diamond(100)-2×1, clean, symmetric-dimer model, O atom (in C5H7O2; bonded to 2 C) of reacted acetylacetone (enol) (split into C5H7O2 (on C) and H (on C)), 0.99 nm⁻² coverage by r²SCAN+rVV10 (remark: other products may be lower) → shortest O–C bond length 1.44 Å, longest O–C bond 1.47 Å, Δz above the uppermost heavy atom of the adsorbate-free surface 2.5 Å